Computed values

When a Zn atom (neighbours O at 1.91, 1.93 and 2.00 Å; nearest metal Zn at 2.78 Å; 2.27 Å from the defect) at an O vacancy holding one H (charge 0; as H on metal; the missing O was bonded to 1 In and 2 Zn; nearest metals Zn at 1.6 Å, In at 2.1 Å, Zn at 2.3 Å, In at 2.9 Å and Zn at 3.4 Å) in In-Zn-O in the amorphous phase (In:Zn at. ratio 1:1) is calculated with r2SCAN (remark: a learned potential made the glass; this form is never the stable one in HSE06), the net s spin on the atom (in its PAW sphere) is 0.023 electrons, the net p spin on the atom (in its PAW sphere) is 0.036 electrons and the net d spin on the atom (in its PAW sphere) is 0.017 electrons. We ran r2SCAN on H_i in a-In-Sn-O (In:Sn = 1:1) (in charge state -1, bonded as H–O(In)2(Sn) with O–In 2.14, 2.26 Å and O–Sn 2.32 Å, next O 2.14 Å from H) (remark: a learned potential made the glass; this method's wavenumbers just missed their lab check) and found that its harmonic O-H stretch wavenumber is 3520 cm-1, its O-H bond length is 0.979 Å and its Bader charge of H is 0.61 e. We ran HISS on N at an O vacancy near the interface of SiO2 with Si-strained Si0.75Ge0.25(001) (within Si0.75Ge0.25, 0.3 Å from interface no. 1) (remark: one site in one model; not checked against measurements) and found that its passivation reaction energy (negative if exothermic) exchanging atoms with N2 molecules (Fermi level at mid-gap of Si0.75Ge0.25) is -1.14 eV and its passivation reaction energy (negative if exothermic) from NH3, releasing 3/2 H2 (Fermi level at mid-gap of Si0.75Ge0.25) is 0.09 eV. When gaseous PCl2(NHtBu) (name: (tert-butylamino)dichlorophosphine) is calculated with CCSD(T)//ωB97X-D3(BJ) (remark: not checked against measurements), the vertical ionization energy is 9.47 eV, the adiabatic electron affinity (the anion is in loosely held pieces) is 1.11 eV and the anion vertical detachment energy (the anion is in loosely held pieces) is 3.91 eV. When a Sn–Mg defect pair (SnHf–MgHf) in monoclinic HfO2 (charge -1, spin 1/2, about C1 symmetry, nucleus: Sn with 7 O at 2.04 to 2.36 Å, part of the defect, 2.21 Å from the atom with the most spin) is calculated with HSE06 (remark: this charge is never the stable one; the isotropic part lacks core polarization), the isotropic ¹¹⁹Sn hyperfine coupling a is 117 MHz and the axial ¹¹⁹Sn hyperfine coupling b (A∥ = a + 2b) is 4.64 MHz. When a surface Pt atom (bonded to 9 Pt, and to Cl of the adsorbate; 0.1 Å above the adsorbate-free surface's top heavy atom; one of 2 alike) beside intact adsorbed HfCl4 on clean Pt(111) (coverage = 0.94/nm2) is calculated with r²SCAN on r²SCAN+rVV10 geometries, the Bader charge of Pt (ground state) is 0.05 e and the Bader charge of Pt (with the core hole, counting its charge) is 0.09 e. We ran r²SCAN+rVV10 on the etch step (*N)2(*NH)Si(OH) + H2O(g) + NH3(g) → (*N)2Si(OH)2···*NH2 + NH3(g) (H2O adding across the Si-N back bond (to *NH), with NH3 as the proton's relay) on β-Si3N4(0001) surface with 6.0 NH2 groups and 6.0 NH groups per nm² (1.50 nm² supercell) (remark: the saddle covers only a later part of the step) and found that its change in the cell's outward dipole (at the transition state, from the surface before the step) is 0.22 e Å. When an excess oxygen atom in a-Ti47N33O20 (averaged over cells, most stable site half occupied in equilibrium with ideal triplet O2 gas) is calculated with PBEsol on rescaled r²SCAN geometries (remark: not checked against measurements; the glass itself settled at a site, which makes this unsure; a cell of the glass isn't fully settled; a most stable site has a host atom moved to another place, and a lower one may have been missed; a learned potential made the glass), the log10 of the gas pressure in bar (25 °C) is -150.2, the log10 of the gas pressure in bar (100 °C) is -118.1 and the log10 of the gas pressure in bar (400 °C) is -61.3. We ran LC-ωPBE-D3(BJ)/SMD//B3LYP-D4 with no outer waters on C4H6O5 binding to [TiO(H2O)5]²⁺ in water (giving [TiO(C4H6O5)(H2O)4]²⁺ + H2O) (ligand, in any protonation state: L-malate) (remark: not checked against measurements, and ωB97M-V/SMD's mean absolute error on binding constants is 9.3 log units) and found that its log10 of the equilibrium constant at 25 °C is -1.9. When a Sn atom (in C7H19N2Sn; bonded to 2 N and C, and to 2 O of the surface) of the adsorbed product of the step O-H* + Sn(iPr)(NMe2)3 → O-Sn(iPr)(NMe2)2* + HNMe2 on hydroxylated wurtzite ZnO(0001) (5.6 bridging OH/nm²) (coverage = 0.92/nm2) is calculated with HSE06 ΔSCF on r²SCAN+rVV10 geometries (remark: not checked against measurements; the slab has an unscreened polarization field; the product may have lower forms), the core-level Sn 3d5/2 binding-energy shift (relative to Sn bonded to 3 N and C in gaseous Sn(iPr)(NMe2)3) is -1.78 eV. We ran PBE0-D3(BJ)//ωB97X-D3(BJ) on the gas-phase dissociative electron attachment e⁻ + CoEt(CO)4 → Co(CO)4 + C2H5⁻ (remark: not checked against measurements; the double hybrid and the other functionals disagree) and found that its thermochemical threshold energy at 0 K is 1.79 eV. When the reaction SiH2I2* → SiHI2* + H* on Si-terminated Mo3Si(110) precovered with 3.7 PF3 per nm² (1.35 nm² cell) is calculated with RPBE//rev-vdW-DF2 (remark: the layer rearranges into a higher form than its reference, and a lower one may exist; the saddle is mainly another motion than the bond's breaking; the reactant is unbound in this method, so this means little; the top lies below the separated reactants or products), the activation barrier from the adsorbed reactant is -0.01 eV. We ran binary-encounter-Bethe (BEB) theory on G0W0 levels//ωB97X-D3(BJ) on gaseous RhMe3 (name: trimethylrhodium) (remark: not checked against measurements) and found that its electron-impact ionization rate coefficient (Maxwellian electrons, kT = 2 eV) is 9.1e-16 m³/s, its electron-impact ionization rate coefficient (Maxwellian electrons, kT = 3 eV) is 5.8e-15 m³/s, its electron-impact ionization rate coefficient (Maxwellian electrons, kT = 5 eV) is 3.2e-14 m³/s and its electron-impact ionization rate coefficient (Maxwellian electrons, kT = 10 eV) is 1.4e-13 m³/s. We ran r2SCAN on Pt at the coincidence interface of Cu(111) with cubic (3C) SiC(111) terminated by Si (solute coverage 1 atom per 0.72 nm², 13:9 coincidence cell, 13.9° rotation, SiC strained -1.4% and -1.4%) (remark: not checked against measurements; an idealized interface, with no sites tried inside the SiC) and found that its segregation energy from a substitutional site in bulk Cu (negative if bound) (most stable site) is -0.50 eV. We ran r²SCAN-D4//ωB97X-D3(BJ) on the gas-phase oxidative addition Ir(Me-amd)(CO)2 + CH3OH → IrH(Me-amd)(CH3O)(CO)2 (Me-amd: N,N'-dimethylacetamidinate) (remark: the same calculation in ωB97M-V missed its lab check on activation energies) and found that its activation enthalpy at 298 K (from separated reactants, singlet path) is 121.4 kJ/mol. When wurtzite GaN with 12.5% Ca and 12.5% Ge on the cation sublattice (zero stress, one Ga36Ca6Ge6N48 special quasirandom structure (SQS)) is calculated with r²SCAN+rVV10 (remark: not checked against measurements), the static permittivity perpendicular to c (at fixed strain) is 10.43 and the static permittivity along c (at fixed strain) is 11.17. When the reaction of the F⁻ anion with Si(GeH3)(OH)F–GeH3 (model compound for SiGe) that cleaves the Si–Ge linkage in water (associative attack at 1 molar etchant, with 3 more water molecules included explicitly) is calculated with ωB97M-V/SMD//B3LYP-D4 (remark: this method missed its lab check; the change with temperature is unreliable; ωB97M-V's barriers for Ge and SiGe are far above those from measured etch rates), the Gibbs energy barrier at 80 °C (largest rise from the reactants or any minimum reached first) is 36.8 kJ/mol and the log10 of the Eyring rate per bond in s⁻¹ (80 °C, 1 mol/L of etchant) is 7.4. We ran r2SCAN on a Ga atom (bonded to 4 O at 1.82 to 1.90 Å) (the lower in coupling of 2 such) in Ga-Zn-O in the amorphous phase (Ga:Zn at. ratio 1:1) (melt-quench model no. 6, without defects) (remark: such values missed their lab check; a learned potential made the glass) and found that its quadrupole coupling C_Q of ⁷¹Ga is -13.6 MHz and its field-gradient asymmetry η is 0.59. We ran r²SCAN+rVV10 on the reaction Br(g) → Br(surface) on Al(100) + 9.4 Br/nm² (adsorbed on the bare surface) (surface unit cell of 1.27 nm²) (remark: this method missed its lab check; a rebuilt layer, which a real surface needn't reach) and found that its mean reaction energy (from zero up to this coverage) is -3.15 eV. We ran rev-vdW-DF2//r²SCAN+rVV10 on HBr adsorbate on NH2-modified α-cristobalite SiO2(101) (NH2: 4.9 nm⁻²) (coverage 0.61 per nm², reacted: split into Br (unbound) and H (on N), 1 Br-H bond opened) (remark: not checked against measurements; the surface is metastable, as it has a lower form; other products may be lower) and found that its reactive adsorption energy from the gas (negative if exothermic) is -0.86 eV. When the reaction of AlH(CH3)Cl with H2 to form AlH2Cl and CH4 in the gas phase is calculated with ωB97M-V//ωB97X-D3(BJ) (remark: this method missed its lab check on activation energies), the activation enthalpy at 298 K (from separated reactants, singlet path) is 125.8 kJ/mol. We ran optB86b-vdW on r²SCAN geometries on Cr migration by the vacancy mechanism in TiSi in Pnma (on Ti's site, paired with a vacancy of Ti, axes b < c < a) (remark: not checked against measurements; activation energies built on it missed their lab check) and found that its migration barrier (along [010]) is 3.10 eV, its upper bound on the migration barrier (in all three dimensions) is 3.58 eV and its top of the highest hop in which the guest moves (above the lowest guest-vacancy pair) is 2.70 eV. We ran r²SCAN+rVV10 on the reaction O-H* + SiH2Cl2 → O-SiH2Cl* + HCl (first ligand exchange) on hydroxylated bixbyite In2O3(111) facet with bridging OH groups at a density of 3.4 per square nanometre (1.78 nm² surface cell) (remark: not checked against measurements; other bonds change too) and found that its reaction energy (from the separated reactants to the separated products) is -0.64 eV. We ran ωB97M-V/SMD//B3LYP-D4 on the first intermediate on the Si–N cleavage pathway for HF2⁻ attack on the SiN_x model cluster SiF3-NHSiH3 in water (1 further explicit water, etchant at 1 mol/L, associative path; at this point: adduct) and found that its Si-N Wiberg bond order (bond to the leaving group) is 0.78, its intrinsic atomic orbital charge on the central Si is 2.00 e and its intrinsic atomic orbital charge on the leaving N is -1.20 e.